DFT results

Q: What does PBEsol (partly with r2SCAN force constants) + T-matrix and Boltzmann transport give for interstitial chromium in 3C-silicon carbide in F-43m (charge state +1, 5 unpaired electrons, free-carrier scattering neglected, defect concentration 1 × 10²⁰ cm⁻³) (remark: the same calculation in r2SCAN missed its lab check on dopants that give free carriers; the defect's scattering is probably a little low; leaves out scattering by the defect's spin or reorientation; may not be converged in the phonon mesh)?
A: The relative lowering of the 300 K lattice thermal conductivity is 57 % and the thermal resistivity increment ΔW (300 K) is 2.7 m K/kW.

Task: estimate the HSE06 (partly with r2SCAN force constants) + T-matrix and Boltzmann transport result for Pd on Al's site in wurtzite AlN in P63mc (charge -3, no free-carrier scattering, 1e20 defects/cm³, averaged over directions) (remark: the same calculation in r2SCAN missed its lab check on dopants that give free carriers; the defect's scattering is probably a little low; from a small supercell, whose images affect the defect strongly; rough, as an atom is too loosely held to be harmonic).
Answer: relative lowering of the 300 K lattice thermal conductivity 71 % and thermal resistivity increment ΔW (300 K) 7.2 m K/kW